Computed values

r²SCAN+U gives rhombohedral PuTl2RbI6 (R3) a volume magnetization μ0M of 0.12 T.
DFT (r2SCAN) predicts that Cd4Be3Si3O12Te (P-43n) has a shortest Be–O bond length of 1.63 Å, a shortest Si–O bond length of 1.63 Å, a shortest Cd–O bond length of 2.22 Å and a shortest Cd–Te bond length of 2.76 Å.
DFT (r2SCAN) predicts that hexagonal GaNiHf (P-62m) has a density of states at the Fermi energy of 0.25 per eV per atom.
DFT (r2SCAN) predicts that tetragonal Rh3RuY2Si4 (P-4m2) has a cell volume per atom of 16.3 Å³ per atom.
r²SCAN+U predicts that monoclinic Fe3O4F2 (C2/m) has an average Fe Bader charge of 2.00 e, an average O Bader charge of -1.11 e and an average F Bader charge of -0.78 e.
DFT (r2SCAN) predicts that monoclinic Zn2NiMg2 (C2/c) has an average Mg Bader charge of 1.55 e, an average Ni Bader charge of -1.34 e and an average Zn Bader charge of -0.88 e.
DFT (r2SCAN) gives orthorhombic Al8Rh2Ru (Immm) a formation energy from the elements of -0.66 eV atom⁻¹.
DFT (r2SCAN) predicts that hexagonal Co2Tb2I (P6_3/mmc) has an average Bader volume per Tb atom of 19.2 Å3, an average Bader volume per Co atom of 19.3 Å3 and an average Bader volume per I atom of 39.9 Å3.
DFT (r2SCAN) gives tetragonal AlPt5Ti (P4/mmm) a principal component of the electric field gradient at the titanium site of -1.12 ×10²¹ V/m², an EFG asymmetry parameter η at the Ti site of 0.00, an absolute value of eQV_zz/h at the titanium nucleus of 6.67 MHz, a Ti NQR frequency ν_NQR (highest line) of 1.43 MHz and a principal component of the electric field gradient at the aluminum site of 0.00 ×10²¹ V/m².
r²SCAN+U gives orthorhombic CuTa2O6 (copper(II) tantalate) (Immm) an AFM–PM transition temperature TN of 11 K, a magnetic transition temperature (MFA) of 17 K, a Curie-Weiss temperature θCW of -25 K, a bandwidth of the spin-wave dispersion of 14 meV and a highest magnon speed of 5.8 km s⁻¹.
hybrid DFT (HSE06) gives monoclinic WTmSr2O6 (C2/m) (remark: 4f levels left out) a computed min. direct gap of 1.29 eV.
r²SCAN+rVV10 predicts that monoclinic Y5PTe5 (C2/m) has a principal component of the electric field gradient at the phosphorus site of 2.56 ×10²¹ V/m² and an EFG asymmetry parameter η at the P site of 0.21.
DFT (r2SCAN) predicts that 119Sn Mössbauer spectroscopy of tetragonal SnZnNi14 (P4/mmm) has a δ(Sn) relative to CaSnO3 or SnO2 of 1.35 mm/s, a quadrupole splitting (QS) at the Sn site of -0.22 mm/s, a principal component of the electric field gradient at the tin site of 2.70 ×10²¹ V/m² and an EFG asymmetry parameter η at the Sn site of 0.00.
DFT (r2SCAN) gives orthorhombic GaPd3La2 (Fmmm) a volume-specific absorption cross-section σ_abs/V of a small sphere in H₂O (400–700 nm) of 19 μm²/μm³ and a volume-specific absorption cross-section σ_abs/V of a small sphere in H₂O (700–1350 nm) of 6.6 μm²/μm³.
r²SCAN+rVV10 gives orthorhombic MgFr2Te2 (Ibam) a valence-band separation Ev1 − Ev2 of 0.13 eV.
DFT (r2SCAN) gives tetragonal IrFeHf2 (P4/mmm) a Hf 5d partial density of states at the Fermi level per eV per Hf atom of 0.34, a Fe 3d partial density of states at the Fermi level per eV per Fe atom of 0.35 and an Ir 5d partial density of states at the Fermi level per eV per Ir atom of 0.42.